{"formula": "gaseous Sn(CF3)", "case": "name: (trifluoromethyl)tin", "xc": "binary-encounter-Bethe (BEB) theory on Hartree-Fock orbitals with an ωB97M-V threshold", "remark": "not checked against measurements", "peak value of the total electron ionisation cross-section Q_ion [Å²]": 8.02, "electron energy at the ionization cross section maximum [eV]": 86}
{"formula": "gaseous Mg(NMe2)(OH)", "case": "name: (dimethylamido)(hydroxo)magnesium", "xc": "binary-encounter-Bethe (BEB) theory on Hartree-Fock orbitals with an ωB97M-V threshold", "remark": "not checked against measurements", "peak value of the total electron ionisation cross-section Q_ion [Å²]": 12.6, "electron energy at the ionization cross section maximum [eV]": 74}
{"formula": "gaseous GaMe3(NMe3)", "case": "name: trimethyl(trimethylamine)gallium", "xc": "binary-encounter-Bethe (BEB) theory on Hartree-Fock orbitals with an ωB97M-V threshold", "remark": "not checked against measurements", "peak value of the total electron ionisation cross-section Q_ion [Å²]": 22.7, "electron energy at the ionization cross section maximum [eV]": 75}
{"formula": "gaseous CHFBrI", "case": "name: bromofluoroiodomethane", "xc": "binary-encounter-Bethe (BEB) theory on Hartree-Fock orbitals with an ωB97M-V threshold", "remark": "not checked against measurements", "peak value of the total electron ionisation cross-section Q_ion [Å²]": 11.4, "electron energy at the ionization cross section maximum [eV]": 68}
{"formula": "gaseous MgH(NHMe)", "case": "name: hydrido(methylamido)magnesium", "xc": "binary-encounter-Bethe (BEB) theory on Hartree-Fock orbitals with an ωB97M-V threshold", "remark": "not checked against measurements", "peak value of the total electron ionisation cross-section Q_ion [Å²]": 9.01, "electron energy at the ionization cross section maximum [eV]": 64}
{"formula": "gaseous MnI", "case": "name: manganese monoiodide", "xc": "binary-encounter-Bethe (BEB) theory on Hartree-Fock orbitals with an ωB97M-V threshold", "remark": "not checked against measurements; Hartree-Fock's electronic state may differ from DFT's", "peak value of the total electron ionisation cross-section Q_ion [Å²]": 9.66, "electron energy at the ionization cross section maximum [eV]": 50}
{"formula": "gaseous InH3(PMe3)", "case": "name: trihydrido(trimethylphosphine)indium", "xc": "binary-encounter-Bethe (BEB) theory on Hartree-Fock orbitals with an ωB97M-V threshold", "remark": "not checked against measurements", "peak value of the total electron ionisation cross-section Q_ion [Å²]": 17.3, "electron energy at the ionization cross section maximum [eV]": 70}
{"formula": "gaseous MoF5(NCO)", "case": "name: pentafluoro(isocyanato)molybdenum", "xc": "binary-encounter-Bethe (BEB) theory on Hartree-Fock orbitals with an ωB97M-V threshold", "remark": "not checked against measurements; Hartree-Fock's electronic state may differ from DFT's", "peak value of the total electron ionisation cross-section Q_ion [Å²]": 11.4, "electron energy at the ionization cross section maximum [eV]": 118}
{"formula": "gaseous W(CO)4", "case": "name: tetracarbonyltungsten", "xc": "binary-encounter-Bethe (BEB) theory on Hartree-Fock orbitals with an ωB97M-V threshold", "remark": "not checked against measurements; Hartree-Fock's electronic state may differ from DFT's", "peak value of the total electron ionisation cross-section Q_ion [Å²]": 16.3, "electron energy at the ionization cross section maximum [eV]": 84}
{"formula": "gaseous Ta(NtBu)(NEtMe)", "case": "name: (tert-butylimido)(ethylmethylamido)tantalum", "xc": "binary-encounter-Bethe (BEB) theory on Hartree-Fock orbitals with an ωB97M-V threshold", "remark": "not checked against measurements; Hartree-Fock's electronic state may differ from DFT's", "peak value of the total electron ionisation cross-section Q_ion [Å²]": 27.9, "electron energy at the ionization cross section maximum [eV]": 72}
{"formula": "gaseous SiF3(NH3)", "case": "name: amminetrifluorosilicon", "xc": "binary-encounter-Bethe (BEB) theory on Hartree-Fock orbitals with an ωB97M-V threshold", "remark": "not checked against measurements", "peak value of the total electron ionisation cross-section Q_ion [Å²]": 8.06, "electron energy at the ionization cross section maximum [eV]": 102}
{"formula": "gaseous InMe2(NH3)", "case": "name: amminedimethylindium", "xc": "binary-encounter-Bethe (BEB) theory on Hartree-Fock orbitals with an ωB97M-V threshold", "remark": "not checked against measurements", "peak value of the total electron ionisation cross-section Q_ion [Å²]": 14.1, "electron energy at the ionization cross section maximum [eV]": 70}